We ran r2SCAN on ScPd5Se (P4/mmm) and found that its density is 9.46 g/cm³, its energy above competing phases is 29 meV/atom, its cohesive energy is 4.48 eV/atom and its states at Fermi level is 0.52 per eV per atom.
We ran r2SCAN on lanthanum germanide (LaGe) (Pnma, no. 62) and found that its density is 6.51 g/cm³, its energy above competing phases is 14 meV/atom, its cohesive energy is 4.83 eV/atom and its states at Fermi level is 0.74 per eV per atom.
When barium magnesium silicide (BaMg₄Si₂) (P4₂/mnm, no. 136) is calculated with r2SCAN, the density is 2.90 g/cm³, the energy above competing phases is 54 meV/atom, the cohesive energy is 2.85 eV/atom and the states at Fermi level is 0.35 per eV per atom.
When Sr₃GeO₅ (I4cm, no. 108) is calculated with r2SCAN, the density is 5.18 g/cm³, the energy above competing phases is 24 meV/atom and the cohesive energy is 5.38 eV/atom.
We ran r²SCAN+U on Y2W2O7 (C2/m) and found that its density is 7.98 g/cm³ and its energy above competing phases is 52 meV/atom.
We ran r²SCAN+D4 on titanium tantalum selenide (TiTaSe₄) (P2/m, no. 10) and found that its density is 6.71 g/cm³, its energy above competing phases is 4 meV/atom and its states at Fermi level is 0.38 per eV per atom.
When Er₂CN₃Br (Cmmm, no. 65) is calculated with r²SCAN+rVV10, the density is 7.22 g/cm³ and the energy above competing phases is -22 meV/atom.
When Ti₄MnRu₃ intermetallic (P4/mmm, no. 123) is calculated with r2SCAN, the density is 7.92 g/cm³, the energy above competing phases is 4 meV/atom, the cohesive energy is 5.76 eV/atom and the states at Fermi level is 0.31 per eV per atom.
We ran r2SCAN on samarium nickel arsenide (SmNiAs) (P-6m2, no. 187) and found that its density is 8.26 g/cm³, its energy above competing phases is 45 meV/atom and its states at Fermi level is 0.55 per eV per atom.
When zirconium niobium carbide (ZrNb₂C₃) (P-3m1, no. 164) is calculated with r2SCAN, the density is 7.34 g/cm³, the energy above competing phases is 6 meV/atom, the cohesive energy is 7.66 eV/atom and the states at Fermi level is 0.27 per eV per atom.
When Sn₇TeI₁₂ (R-3, no. 148) is calculated with r²SCAN+rVV10, the density is 5.07 g/cm³, the energy above competing phases is 19 meV/atom and the cohesive energy is 2.69 eV/atom.
We ran r²SCAN+rVV10 on dysprosium indium telluride (Dy₂InTe) (Cmcm, no. 63) and found that its density is 8.44 g/cm³, its energy above competing phases is -24 meV/atom and its states at Fermi level is 0.45 per eV per atom.
We ran r2SCAN on PbGeO₃ (R-3, no. 148) and found that its density is 6.35 g/cm³, its energy above competing phases is -20 meV/atom and its cohesive energy is 4.69 eV/atom. In experiments on PbGeO3 (phase not stated), the density is 6.54 g/cm³ (single crystal).
We ran r2SCAN on lanthanum cadmium arsenide (LaCd₃As₃) (Ama2, no. 40) and found that its density is 6.29 g/cm³, its energy above competing phases is -15 meV/atom and its cohesive energy is 2.94 eV/atom.
We ran r²SCAN+rVV10 on strontium zinc arsenide (SrZn₂As₂) (P-3m1, no. 164) and found that its density is 5.54 g/cm³, its energy above competing phases is -91 meV/atom and its cohesive energy is 3.10 eV/atom.
When L11 CuNi is calculated with r2SCAN, the density is 9.33 g/cm³, the energy above competing phases is 39 meV/atom, the cohesive energy is 4.23 eV/atom and the states at Fermi level is 0.58 per eV per atom.